Pt2CuIn (P4/mmm), averaged over orientations, single crystal with fully diffuse surfaces by PBEsol + a Boltzmann size-effect model (remark: not checked against measurements; its bulk resistivity comes from a calculation that missed its lab check) → 295 K resistivity of a square nanowire, 5 nm × 5 nm cross-section 39.6 uOhm cm, 295 K resistivity of a square nanowire, 10 nm × 10 nm cross-section 23.8 uOhm cm, 295 K resistivity of a square nanowire, 20 nm × 20 nm cross-section 15.6 uOhm cm, 295 K resistivity of a square nanowire, 50 nm × 50 nm cross-section 10.7 uOhm cm
CaP2Pd2 (I4/mmm, no. 139), J ∥ [1-11] on (110), single crystal, Fuchs-Sondheimer-type diffuse surfaces with p = 0 by r2SCAN + a Boltzmann size-effect model (remark: not checked against measurements; its bulk resistivity comes from a calculation that missed its lab check) → 295 K resistivity of a square nanowire, 5 nm × 5 nm cross-section 37.3 uOhm cm, 295 K resistivity of a square nanowire, 10 nm × 10 nm cross-section 26.6 uOhm cm, 295 K resistivity of a square nanowire, 20 nm × 20 nm cross-section 21.4 uOhm cm
Ru2Si (Pnma, no. 62), J ∥ [010] on (001), single crystal, Fuchs-Sondheimer-type diffuse surfaces with p = 0 by r2SCAN + a Boltzmann size-effect model (remark: not checked against measurements; its bulk resistivity comes from a calculation that missed its lab check) → 295 K resistivity of a square nanowire, 5 nm × 5 nm cross-section 40.1 uOhm cm, 295 K resistivity of a square nanowire, 10 nm × 10 nm cross-section 32.8 uOhm cm, 295 K resistivity of a square nanowire, 20 nm × 20 nm cross-section 29.2 uOhm cm
Au3In (Pmmn, no. 59), (110)-oriented top face, current lying in the (110) plane and normal to [001], single-crystalline, specularity p = 0, a axis shorter than b by r2SCAN + a Boltzmann size-effect model (remark: not checked against measurements; its bulk resistivity comes from a calculation that missed its lab check) → 295 K resistivity of a square nanowire, 5 nm × 5 nm cross-section 28.0 uOhm cm, 295 K resistivity of a square nanowire, 10 nm × 10 nm cross-section 19.3 uOhm cm, 295 K resistivity of a square nanowire, 20 nm × 20 nm cross-section 15.0 uOhm cm
beta1-NiZn (P4/mmm, no. 123), (001) single crystal, in-plane transport perpendicular to [100], fully diffuse surface scattering (p = 0) by r2SCAN + a Boltzmann size-effect model (remark: not checked against measurements; its bulk resistivity comes from a calculation that missed its lab check) → 295 K resistivity of a square nanowire, 5 nm × 5 nm cross-section 43.8 uOhm cm, 295 K resistivity of a square nanowire, 10 nm × 10 nm cross-section 24.5 uOhm cm, 295 K resistivity of a square nanowire, 20 nm × 20 nm cross-section 14.5 uOhm cm
211 MAX phase AlCTi2, J ∥ [-12-10] on (10-10), single crystal, Fuchs-Sondheimer-type diffuse surfaces with p = 0 by r2SCAN + a Boltzmann size-effect model (remark: not checked against measurements; its bulk resistivity comes from a calculation that missed its lab check) → 295 K resistivity of a square nanowire, 5 nm × 5 nm cross-section 28.2 uOhm cm, 295 K resistivity of a square nanowire, 10 nm × 10 nm cross-section 18.0 uOhm cm, 295 K resistivity of a square nanowire, 20 nm × 20 nm cross-section 12.8 uOhm cm
L1₁-ordered CuPt, (10-10) single crystal, in-plane transport perpendicular to [-12-10], fully diffuse surface scattering (p = 0) by r2SCAN + a Boltzmann size-effect model (remark: not checked against measurements; its bulk resistivity comes from a calculation that missed its lab check) → 295 K resistivity of a square nanowire, 5 nm × 5 nm cross-section 40.3 uOhm cm, 295 K resistivity of a square nanowire, 10 nm × 10 nm cross-section 22.3 uOhm cm, 295 K resistivity of a square nanowire, 20 nm × 20 nm cross-section 13.3 uOhm cm
Cu3Sn (P63/mmc, no. 194), orientation-averaged, single crystal, diffuse surface scattering (p = 0) by PBEsol + a Boltzmann size-effect model (remark: not checked against measurements; its bulk resistivity comes from a calculation that missed its lab check) → 295 K resistivity of a square nanowire, 5 nm × 5 nm cross-section 26.0 uOhm cm, 295 K resistivity of a square nanowire, 10 nm × 10 nm cross-section 16.4 uOhm cm, 295 K resistivity of a square nanowire, 20 nm × 20 nm cross-section 11.5 uOhm cm, 295 K resistivity of a square nanowire, 50 nm × 50 nm cross-section 8.63 uOhm cm
Ca2MgPt2 (Immm, no. 71), (010) single crystal, in-plane transport perpendicular to [100], fully diffuse surface scattering (p = 0) by r2SCAN + a Boltzmann size-effect model (remark: not checked against measurements; its bulk resistivity comes from a calculation that missed its lab check) → 295 K resistivity of a square nanowire, 5 nm × 5 nm cross-section 40.8 uOhm cm, 295 K resistivity of a square nanowire, 10 nm × 10 nm cross-section 26.6 uOhm cm, 295 K resistivity of a square nanowire, 20 nm × 20 nm cross-section 19.3 uOhm cm
breithauptite (NiSb) (P63/mmc), (0001) top surface, current along [11-20], single crystal with fully diffuse surfaces by r2SCAN + a Boltzmann size-effect model (remark: not checked against measurements; its bulk resistivity comes from a calculation that missed its lab check) → 295 K resistivity of a square nanowire, 5 nm × 5 nm cross-section 30.9 uOhm cm, 295 K resistivity of a square nanowire, 10 nm × 10 nm cross-section 19.1 uOhm cm, 295 K resistivity of a square nanowire, 20 nm × 20 nm cross-section 13.2 uOhm cm
Cu2Sc (I4/mmm, no. 139), J ∥ [1-10] on (110), single crystal, Fuchs-Sondheimer-type diffuse surfaces with p = 0 by r2SCAN + a Boltzmann size-effect model (remark: not checked against measurements; its bulk resistivity comes from a calculation that missed its lab check) → 295 K resistivity of a square nanowire, 5 nm × 5 nm cross-section 40.7 uOhm cm, 295 K resistivity of a square nanowire, 10 nm × 10 nm cross-section 26.0 uOhm cm, 295 K resistivity of a square nanowire, 20 nm × 20 nm cross-section 18.6 uOhm cm
hexagonal magnesium diboride, (11-20) single crystal, in-plane transport perpendicular to [0001], fully diffuse surface scattering (p = 0) by r2SCAN + a Boltzmann size-effect model (remark: not checked against measurements; its bulk resistivity comes from a calculation that missed its lab check) → 295 K resistivity of a square nanowire, 5 nm × 5 nm cross-section 22.8 uOhm cm, 295 K resistivity of a square nanowire, 10 nm × 10 nm cross-section 15.2 uOhm cm, 295 K resistivity of a square nanowire, 20 nm × 20 nm cross-section 11.0 uOhm cm
Ni2Si2Y (I4/mmm, no. 139), orientation-averaged, single crystal, diffuse surface scattering (p = 0) by RPBE + a Boltzmann size-effect model (remark: not checked against measurements; its bulk resistivity comes from a calculation that missed its lab check) → 295 K resistivity of a square nanowire, 5 nm × 5 nm cross-section 41.1 uOhm cm, 295 K resistivity of a square nanowire, 10 nm × 10 nm cross-section 29.8 uOhm cm, 295 K resistivity of a square nanowire, 20 nm × 20 nm cross-section 24.0 uOhm cm, 295 K resistivity of a square nanowire, 50 nm × 50 nm cross-section 20.7 uOhm cm
SrPd5 (P6/mmm), (0001) top surface, current in that plane and perpendicular to [11-20], single crystal with fully diffuse surfaces by r2SCAN + a Boltzmann size-effect model (remark: not checked against measurements; its bulk resistivity comes from a calculation that missed its lab check) → 295 K resistivity of a square nanowire, 5 nm × 5 nm cross-section 42.7 uOhm cm, 295 K resistivity of a square nanowire, 10 nm × 10 nm cross-section 32.3 uOhm cm, 295 K resistivity of a square nanowire, 20 nm × 20 nm cross-section 27.0 uOhm cm
Pd2Si (P-62m), averaged over orientations, single crystal with fully diffuse surfaces by r2SCAN with spin–orbit coupling + a Boltzmann size-effect model (remark: not checked against measurements; its bulk resistivity comes from a calculation that missed its lab check; the phonons aren't converged) → 295 K resistivity of a square nanowire, 5 nm × 5 nm cross-section 61.8 uOhm cm, 295 K resistivity of a square nanowire, 10 nm × 10 nm cross-section 42.0 uOhm cm, 295 K resistivity of a square nanowire, 20 nm × 20 nm cross-section 32.2 uOhm cm, 295 K resistivity of a square nanowire, 50 nm × 50 nm cross-section 26.5 uOhm cm
Au2Be (I4/mmm, no. 139), (110) single crystal, in-plane transport perpendicular to [1-10], fully diffuse surface scattering (p = 0) by r2SCAN + a Boltzmann size-effect model (remark: not checked against measurements; its bulk resistivity comes from a calculation that missed its lab check) → 295 K resistivity of a square nanowire, 5 nm × 5 nm cross-section 23.1 uOhm cm, 295 K resistivity of a square nanowire, 10 nm × 10 nm cross-section 15.4 uOhm cm, 295 K resistivity of a square nanowire, 20 nm × 20 nm cross-section 11.6 uOhm cm